Calculated properties

Compound & Symmetry & System & Theory & Remark & Result \\
\hline
Ga2 Pd1 Pt1 Ti2 & #187 & point defect Pb(Ga) (next to 3 Pd, 2 Pt and 6 Ti), substitution level 1/12 & r2SCAN & - & unit-cell edge length a 4.405 Å; c-axis lattice parameter 5.517 Å; average distance from the impurity site to the 11 nearest atoms 2.872 Å; relative change in mean atomic volume 2.122 % \\
In2Al3N5 & I-4m2 & neutral O interstitial, 50-atom cell, from the pure elements & SCAN & doubtful: it includes the strain energy of another functional's geometry & formation energy 0.3 eV \\
(11-20) Al1 Mg2 Pd4 Y1 surface & #166 & 9.0 Å slab & PBEsol & - & work function Φ 3.9 eV \\
SrMgSn & Pnma & (001) surface, 13.1 Å film & TM & - & IP 2.4 eV \\